With GGA-PBE, we obtain for InAg (P-6m2) (under biaxial strain of +4.5% in the (0001) plane, other dimensions fixed) a density of states within about 0.2 eV of the Fermi level of 0.326 states/eV per atom, a mean Fermi velocity of 11.20 10⁵ m/s, an energy relative to the unstrained cell of 25.66 meV/atom and a mean in-plane stress, positive in tension of 3.823 GPa.
Calculations on NiCoHfSi<sub>2</sub> (I-4m2) with GGA-PBEsol yield a density of states within about 0.2 eV of the Fermi level of 0.690 states/eV per atom, a spin polarisation near the Fermi level of 6.04 % and a largest spin moment on one atom of 0.305 μB.
With LDA, we obtain for CaCuO2 (P4/mmm) (+3.6% biaxial strain in the (001) plane, other dimensions held) a density of states within about 0.2 eV of the Fermi level of 0.199 states/eV per atom, a mean Fermi velocity of 6.076 10⁵ m/s, an energy relative to the unstrained cell of 42.16 meV/atom and a mean in-plane stress, positive in tension of 16.18 GPa.
Calculations on MoNb (Cmmm) (external pressure of 16 GPa) with GGA-PBEsol yield a density of states within about 0.2 eV of the Fermi level of 0.575 states/eV per atom and a mean Fermi velocity of 8.314 10⁵ m/s.
With r²SCAN+rVV10+SOC, we obtain for NbSiC<sub>2</sub> (P6<sub>3</sub>mc) a density of states within about 0.2 eV of the Fermi level of 0.382 states/eV per atom.
With RPBE, we obtain for PtPdSi<sub>2</sub> (Pmc2<sub>1</sub>) a density of states within about 0.2 eV of the Fermi level of 0.255 states/eV per atom.
With GGA-PBEsol, we obtain for MoCrN<sub>2</sub> (P4/mmm) a density of states within about 0.2 eV of the Fermi level of 0.735 states/eV per atom, a mean Fermi velocity of 3.750 10⁵ m/s, a spin polarisation near the Fermi level of 11.32 % and a largest spin moment on one atom of 2.277 μB.
Calculations on CdLi<sub>3</sub> (Fm-3m) (uniaxial strain ε = -1.5% along [111]) with GGA-PBEsol (remark: doubtful: the k-mesh, or the interpolation on it, may be too coarse) yield a density of states within about 0.2 eV of the Fermi level of 0.443 states/eV per atom and a mean Fermi velocity of 7.807 10⁵ m/s.
With LDA, we obtain for In<sub>2</sub>SnSe<sub>2</sub>Te<sub>2</sub> (R3m) a density of states within about 0.2 eV of the Fermi level of 0.218 states/eV per atom.
Calculations on Ga<sub>2</sub>InN<sub>2</sub>As (P3m1) (ε<sub>biax</sub> = -3% in the (11-20) plane) with r²SCAN yield a density of states within about 0.2 eV of the Fermi level of 0.086 states/eV per atom.
Calculations on ZrTiSi2 (P21/m) with GGA-PBE yield a density of states within about 0.2 eV of the Fermi level of 0.297 states/eV per atom.
Calculations on Cd2Bi (P63/mmc) (at 3 GPa) with GGA-PBE (remark: doubtful) yield a density of states within about 0.2 eV of the Fermi level of 0.469 states/eV per atom.